Calculations on the gas-phase ion-pair formation e⁻ + NiS → Ni⁺ + S⁻ + e⁻ with CCSD(T)//ωB97X-D3(BJ) (remark: not checked against measurements; some of this molecule's thresholds have a large triples correction) yield a thermochemical threshold at 0 K of 9.04 eV.
Calculations on the gas-phase dissociative electron attachment e⁻ + IrF3 → IrF2⁻ + F with ωB97M-V//ωB97X-D3(BJ) (remark: not checked against measurements) yield a thermochemical threshold at 0 K of 0.49 eV.